{"compound": "ZrTiSi2", "space_group": "Pmn21", "system": "(100) surface, 5.6 Å film", "method": "r2SCAN meta-GGA", "D(E) averaged from about 0.2 eV below to about 0.2 eV above E_F [states/eV per atom]": 0.456}
{"compound": "Pt", "system": "(110) slab, t_film = 9.7 Å", "method": "DFT (PBEsol)", "D(E) averaged from about 0.2 eV below to about 0.2 eV above E_F [states/eV per atom]": 1.817}
{"compound": "tantalum lead selenide (TaPbSe₂)", "space_group": "P6̄m2", "system": "(112̄0) slab, t_film = 6.8 Å", "method": "r²SCAN+rVV10", "remark": "doubtful", "D(E) averaged from about 0.2 eV below to about 0.2 eV above E_F [states/eV per atom]": 0.264}
{"compound": "hcp Sc", "method": "DFT-LDA", "D(E) averaged from about 0.2 eV below to about 0.2 eV above E_F [states/eV per atom]": 2.032}
{"compound": "ZrN", "space_group": "P63/mmc", "system": "(10-10) surface, 11.0 Å film", "method": "DFT (PBE)", "D(E) averaged from about 0.2 eV below to about 0.2 eV above E_F [states/eV per atom]": 0.396}
{"compound": "GeSb₂Te₄", "space_group": "R3̄m", "system": "(101̄1) slab, t_film = 11.0 Å", "method": "DFT (PBEsol)", "remark": "doubtful", "D(E) averaged from about 0.2 eV below to about 0.2 eV above E_F [states/eV per atom]": 0.247}
{"compound": "cobalt nickel silicide (CoNiSi₂)", "space_group": "P2₁", "system": "(001) slab, t_film = 8.8 Å", "method": "revPBE", "D(E) averaged from about 0.2 eV below to about 0.2 eV above E_F [states/eV per atom]": 0.490}
{"compound": "intermetallic Ru₂PtNi", "space_group": "Pmmm", "system": "(110) slab, t_film = 4.3 Å", "method": "optB86b-vdW", "D(E) averaged from about 0.2 eV below to about 0.2 eV above E_F [states/eV per atom]": 1.619}
{"compound": "rhombohedral Bi", "space_group": "R-3m", "system": "(11-20) surface, 11.5 Å film", "method": "DFT-LDA", "remark": "doubtful", "D(E) averaged from about 0.2 eV below to about 0.2 eV above E_F [states/eV per atom]": 0.135}
{"compound": "lanthanum selenide (LaSe)", "system": "(001)-oriented film, ca. 9 Å thick", "method": "LDA+SOC", "D(E) averaged from about 0.2 eV below to about 0.2 eV above E_F [states/eV per atom]": 0.514}
{"compound": "intermetallic NaTl", "space_group": "Fd3̄m", "system": "(001) slab, t_film = 7.5 Å", "method": "DFT (PBE)", "remark": "doubtful", "D(E) averaged from about 0.2 eV below to about 0.2 eV above E_F [states/eV per atom]": 0.582}
{"compound": "ε-Ag₃Sn", "method": "DFT (PBEsol)", "D(E) averaged from about 0.2 eV below to about 0.2 eV above E_F [states/eV per atom]": 0.257}